Simulation summary

Ga2Au8Sb [P-1], neutral antisite Ga on the Au sublattice (8-fold site), supercell of 33 atoms / HISS / density of states within about 0.4 eV of the Fermi level: 0.236 states/eV per atom
RhYSb [F-43m], Lu-on-Y substitution, 1 of 8 replaced / r²SCAN / density of states within about 0.4 eV of the Fermi level: 0.857 states/eV per atom
Mo2TiZrGe2 [Pmn21] / LDA / density of states within about 0.4 eV of the Fermi level: 0.541 states/eV per atom
SnNiTe4 [P2/m] / PBEsol / density of states within about 0.4 eV of the Fermi level: 0.526 states/eV per atom
FeMg2O4 [I41/amd] / LDA / density of states within about 0.4 eV of the Fermi level: 0.399 states/eV per atom / spin polarisation near the Fermi level: 99.48 % / largest spin moment on one atom: 3.205 μB
PdYGe2 [P21/m], Hf-on-Y substitution, 1 of 8 replaced / r2SCAN+SOC / density of states within about 0.4 eV of the Fermi level: 0.314 states/eV per atom
NiGa2Al [P21/m], neutral Al vacancy, 24-atom cell / r²SCAN / density of states within about 0.4 eV of the Fermi level: 0.298 states/eV per atom
Fe2CuS3 [Pnma], neutral interstitial H atom, supercell of 24 atoms / PBEsol (remark: doubtful: the cells may be in different spin or electronic states, so their differences needn't come from the stated change) / density of states within about 0.4 eV of the Fermi level: 0.636 states/eV per atom
Pd25Ge9 [P-3], Pt-on-Pd substitution (next to 3 Ge and 9 Pd), 1 of 25 replaced / HSE06 / density of states within about 0.4 eV of the Fermi level: 0.330 states/eV per atom
Ti5Sn3O [P63/mcm], neutral O interstitial, 36-atom cell / LDA / density of states within about 0.4 eV of the Fermi level: 0.690 states/eV per atom
Nb5As4 [I4/m], Ta substituting for Nb (12-fold site), 1 in 15 / LDA / density of states within about 0.4 eV of the Fermi level: 0.447 states/eV per atom
Ti6O [P-31c], C-on-O substitution, 1 of 6 replaced / r2SCAN+D3(BJ) / density of states within about 0.4 eV of the Fermi level: 0.709 states/eV per atom
Sn2Pt7Ba3 [C2/m], neutral Sn vacancy, supercell of 36 atoms / PBEsol / density of states within about 0.4 eV of the Fermi level: 0.447 states/eV per atom
RuYSi [P4/nmm], neutral antisite Y on the Ru sublattice, supercell of 24 atoms / SCAN+rVV10 / density of states within about 0.4 eV of the Fermi level: 0.619 states/eV per atom
Ba2C2Br [C2/c] / r²SCAN (remark: doubtful: the average over energy may be far from the value at the Fermi level itself, and can even change the other way) / density of states within about 0.4 eV of the Fermi level: 0.367 states/eV per atom
Mo7WN4 [Pmm2], neutral Mo vacancy (site 6 of 7), supercell of 24 atoms / PBEsol / density of states within about 0.4 eV of the Fermi level: 0.542 states/eV per atom
CaZn4Ge3 [P4/mmm] / r2SCAN+D3(BJ) / density of states within about 0.4 eV of the Fermi level: 0.163 states/eV per atom
InPtTi6 [Pm-3], neutral antisite In on the Ti sublattice, supercell of 32 atoms / r2SCAN+D3(BJ)-ATM / density of states within about 0.4 eV of the Fermi level: 1.075 states/eV per atom
SnTi8 [I4/mmm] / r2SCAN+SOC / density of states within about 0.4 eV of the Fermi level: 1.193 states/eV per atom
MoVTaC2 [R3m], neutral antisite Mo on the vanadium sublattice, supercell of 35 atoms / TASK / density of states within about 0.4 eV of the Fermi level: 0.552 states/eV per atom
ZrSc3Sb2 [P-4m2] / r²SCAN / density of states within about 0.4 eV of the Fermi level: 0.785 states/eV per atom
Mg2Rh3Si [Cmmm], neutral Mg vacancy (next to 6 Mg and 8 Rh), 36-atom cell / HSE06 / density of states within about 0.4 eV of the Fermi level: 0.235 states/eV per atom
PtTiSe3Te [P3m1] / optB88-vdW / density of states within about 0.4 eV of the Fermi level: 0.505 states/eV per atom
NiPt6Mn2 [Fmmm] / r²SCAN (remark: not the ground state) / density of states within about 0.4 eV of the Fermi level: 0.743 states/eV per atom / spin polarisation near the Fermi level: 13.51 % / largest spin moment on one atom: 3.994 μB